{"formula": "cubic ZrPtNi4", "sg": "No. 216", "case": "2.5 GPa", "xc": "PBEsol+DMFT", "long-time d-shell moment in the paramagnet (maximum over sites) [μB]": 0.155, "largest instantaneous d-shell moment m_inst [μB]": 1.025, "m*/m_band": 1.551}
{"formula": "rhombohedral GaCoF6", "sg": "No. 148", "xc": "PBEsol+DMFT", "long-time d-shell moment in the paramagnet (maximum over sites) [μB]": 3.819, "largest instantaneous d-shell moment m_inst [μB]": 3.840}
{"formula": "cubic Mn3Si (trimanganese silicide)", "sg": "No. 223", "xc": "PBEsol+DMFT", "long-time d-shell moment in the paramagnet (maximum over sites) [μB]": 0.748, "largest instantaneous d-shell moment m_inst [μB]": 2.078, "m*/m_band": 1.856}
{"formula": "tetragonal VSb2 (vanadium diantimonide)", "sg": "No. 140", "case": "-3% biaxial strain parallel to (110)", "xc": "PBEsol+DMFT", "long-time d-shell moment in the paramagnet (maximum over sites) [μB]": 0.376, "largest instantaneous d-shell moment m_inst [μB]": 1.900, "m*/m_band": 1.318}
{"formula": "VCu3", "sg": "Pm-3m", "xc": "PBEsol+DMFT", "long-time d-shell moment in the paramagnet (maximum over sites) [μB]": 3.010, "largest instantaneous d-shell moment m_inst [μB]": 3.272}
{"formula": "tetragonal BaLaMnO4", "sg": "No. 107", "xc": "PBEsol+DMFT", "long-time d-shell moment in the paramagnet (maximum over sites) [μB]": 3.865, "largest instantaneous d-shell moment m_inst [μB]": 3.956}
{"formula": "tetragonal RhAu2Zn4", "sg": "No. 139", "xc": "PBEsol+DMFT", "long-time d-shell moment in the paramagnet (maximum over sites) [μB]": 0.032, "largest instantaneous d-shell moment m_inst [μB]": 1.056, "m*/m_band": 1.030}
{"formula": "stannite CuMn2InSe4", "case": "-2.25% (001) biaxial strain, out-of-plane dimension fixed", "xc": "PBEsol+DMFT", "long-time d-shell moment in the paramagnet (maximum over sites) [μB]": 4.786, "largest instantaneous d-shell moment m_inst [μB]": 4.809}
{"formula": "cubic MnGa4", "sg": "No. 229", "case": "-1% biaxial strain parallel to (001)", "xc": "PBEsol+DMFT", "long-time d-shell moment in the paramagnet (maximum over sites) [μB]": 0.670, "largest instantaneous d-shell moment m_inst [μB]": 1.992, "m*/m_band": 1.696}
{"formula": "cubic ZrFeRhGa", "sg": "No. 216", "xc": "PBEsol+DMFT", "long-time d-shell moment in the paramagnet (maximum over sites) [μB]": 0.199, "largest instantaneous d-shell moment m_inst [μB]": 1.726, "m*/m_band": 1.474}
{"formula": "orthorhombic CoPt3O6", "sg": "No. 65", "case": "2 GPa", "xc": "PBEsol+DMFT", "remark": "not the ground state", "long-time d-shell moment in the paramagnet (maximum over sites) [μB]": 2.909, "largest instantaneous d-shell moment m_inst [μB]": 2.928}
{"formula": "Ti2V3CN4", "sg": "P-6m2", "case": "on the lattice of Ti2Nb3CN4", "xc": "PBEsol+DMFT", "long-time d-shell moment in the paramagnet (maximum over sites) [μB]": 0.204, "largest instantaneous d-shell moment m_inst [μB]": 1.714, "m*/m_band": 1.273}
{"formula": "monoclinic NiWS4", "sg": "No. 13", "xc": "PBEsol+DMFT", "long-time d-shell moment in the paramagnet (maximum over sites) [μB]": 0.138, "largest instantaneous d-shell moment m_inst [μB]": 0.988, "m*/m_band": 1.141}
{"formula": "orthorhombic V2CoSi2", "sg": "No. 71", "xc": "PBEsol+DMFT", "long-time d-shell moment in the paramagnet (maximum over sites) [μB]": 0.227, "largest instantaneous d-shell moment m_inst [μB]": 1.902, "m*/m_band": 1.338}
{"formula": "hexagonal LiVO2", "sg": "No. 194", "xc": "PBEsol+DMFT", "long-time d-shell moment in the paramagnet (maximum over sites) [μB]": 0.042, "largest instantaneous d-shell moment m_inst [μB]": 1.616}
{"formula": "tetragonal MoSnS4", "sg": "No. 82", "xc": "PBEsol+DMFT", "long-time d-shell moment in the paramagnet (maximum over sites) [μB]": 0.000, "largest instantaneous d-shell moment m_inst [μB]": 1.740}